Computed values

According to DFT-HSE06, PtSr2H4 (I4/mmm, tetragonal) (+2% biaxial strain in (001), no Poisson relaxation) has an average nearest-neighbor distance of 2.106 Å, a distance from strontium to the closest atom in its first coordination shell of 2.446 Å and a longest Sr–neighbour distance in the first coordination sphere of 2.795 Å. According to DFT-r2SCAN, Ca2SrSSe2 (Immm, orthorhombic) (-3.6% biaxial strain in (001), no Poisson relaxation) has an average nearest-neighbor distance of 2.879 Å, a distance from sulfur to the closest atom in its first coordination shell of 2.876 Å and a longest S–neighbour distance in the first coordination sphere of 2.879 Å. According to DFT-HSE06, CsYSe2 (R3m) (on the lattice of CsScSe2) has an average nearest-neighbor distance of 2.977 Å and an average nearest-neighbor distance at the 6-coordinate Y site of 2.825 Å. According to DFT-PBEsol, PtIr (P4/nmm, tetragonal) (same cell size and shape as FePt) has an average nearest-neighbor distance of 2.625 Å and an average nearest-neighbor distance at the 12-coordinate Ir site of 2.647 Å. According to DFT-HSE06, Zn4HgSeTe4 (Cm, monoclinic) (+1.5% biaxial strain in (001), no Poisson relaxation) has an average nearest-neighbor distance of 2.633 Å, a distance from tellurium to the closest atom in its first coordination shell of 2.674 Å and a longest Te–neighbour distance in the first coordination sphere of 2.848 Å. According to DFT-r2SCAN, Pb2Be2P3Sb (C2, monoclinic) (same cell size and shape as Be2Sn2P3Sb) has an average nearest-neighbor distance of 2.295 Å and an average nearest-neighbor distance at the 4-coordinate Pb site of 2.665 Å. At the DFT-HSE06 level, beta-cristobalite silica (I-42d, tetragonal) (+1.6% biaxial strain in (001), no Poisson relaxation) shows an average nearest-neighbor distance of 1.610 Å, a distance from silicon to the closest atom in its first coordination shell of 1.610 Å and a longest Si–neighbour distance in the first coordination sphere of 1.610 Å. According to DFT-PBEsol, AlPN2 (P-4m2, tetragonal) (same cell size and shape as AlBN2) has an average nearest-neighbor distance of 1.700 Å and an average nearest-neighbor distance at the 4-coordinate P site of 1.659 Å. At the DFT-r2SCAN level, In2Cu2Ni2TiZr (P-4m2, tetragonal) (same cell size and shape as ZrTiPd2Cu2In2) shows an average nearest-neighbor distance of 2.743 Å and an average nearest-neighbor distance at the 14-coordinate Ni site of 2.958 Å. At the DFT-r2SCAN level, ZnCuIrZr (I-4m2, tetragonal) (same cell size and shape as ZrIrPtZn) shows an average nearest-neighbor distance of 2.778 Å and an average nearest-neighbor distance at the 12-coordinate Cu site of 2.829 Å. At the DFT-r2SCAN level, TiNbTa2N4 (Pmm2, orthorhombic) (same cell size and shape as Ta2NbVN4) shows an average nearest-neighbor distance of 2.185 Å and an average nearest-neighbor distance at the 6-coordinate Ti site of 2.183 Å. According to DFT-r2SCAN, Ga2Sc2LaN5 (R-3m, rhombohedral) (same cell size and shape as YSc2Ga2N5) has an average nearest-neighbor distance of 2.204 Å and an average nearest-neighbor distance at the 6-coordinate La site of 2.445 Å. According to DFT-r2SCAN, K2TeBr4I2 (I4/m, tetragonal) (+3% biaxial strain in (001), no Poisson relaxation) has an average nearest-neighbor distance of 2.958 Å, a distance from bromine to the closest atom in its first coordination shell of 2.731 Å and a longest Br–neighbour distance in the first coordination sphere of 2.731 Å. According to DFT-HSE06, Ir4Sb4Se3S (R3, rhombohedral) (same cell size and shape as Ir4Bi4Se3S) has an average nearest-neighbor distance of 2.583 Å and an average nearest-neighbor distance at the 4-coordinate Sb site of 2.630 Å. According to DFT-PBEsol, BiOF (R-3m) (on the lattice of ErOF) has an average nearest-neighbor distance of 2.270 Å and an average nearest-neighbor distance at the 8-coordinate Bi site of 2.320 Å. At the DFT-r2SCAN level, AgLu2AsSe2 (I-4m2) (on the lattice of AgIn2AsSe2) shows an average nearest-neighbor distance of 2.626 Å and an average nearest-neighbor distance at the 4-coordinate Lu site of 2.654 Å.